First-principles data

(010) In3AgNa2S6 surface in No. 12, 5.7 Å slab / DFT (PBEsol) / surface energy 0.6 J/m2
BST50 in No. 38, nickel atom occupying a titanium lattice site, 1/8 substitution / HSE06 hybrid DFT / calculated gap between filled and empty levels 1.667 eV
(0001) Ti3N2 surface in No. 167, 9.5 Å slab / r2SCAN meta-GGA / mean distance to the nearest neighbour 2.006 Å / distance between the film's outermost nuclei 8.897 Å / shortest distance between two atoms 1.919 Å
(010) BaSbCl surface in No. 9, 5.3 Å slab / DFT (PBE) (remark: doubtful: the cells may differ in a second way, such as a distortion that only some of them made, so their differences needn't come from the stated change) / electron affinity 4.0 eV
(010) orthorhombic magnesium silicon nitride surface in No. 33, 6.5 Å slab / DFT (PBE) / mean distance to the nearest neighbour 1.781 Å / distance between the film's outermost nuclei 5.295 Å / shortest distance between two atoms 1.649 Å
Si4C3Ge in No. 38 / r2SCAN meta-GGA / density of states within about 0.4 eV of the Fermi level 0.094 states/eV per atom
TaTiSi4 in No. 22, neutral titanium antisite on the tantalum site, 36-atom simulation cell, with respect to the elemental phases / r2SCAN meta-GGA / formation energy -0.3 eV
(11-20) ferroelectric LN surface, 5.1 Å slab / DFT (PBEsol) / ionization potential 6.4 eV
TiSSe in P3m1, neutral Se vacancy, 27-atom cell, from the pure elements / MACE-MPA-0 (machine-learned potential) (remark: doubtful: it includes the strain energy of another functional's geometry) / formation energy 1.3 eV
PdHf2, thin (100)-oriented layer, ca. 8 Å thick, outermost palladium exchanged for gold / DFT (PBE) / work function 3.1 eV
Ni2Sr2SiGe in No. 25 / PET-OMat-S (machine-learned potential) / bulk modulus 62 GPa
IrRhPt2O8 in Pmmm / DFT (PBE) (remark: doubtful: the cell and its end members may not have kept one structure) / energy of mixing from RhPtO4 and IrPtO4 in the Pmmm structure -7.926 meV/atom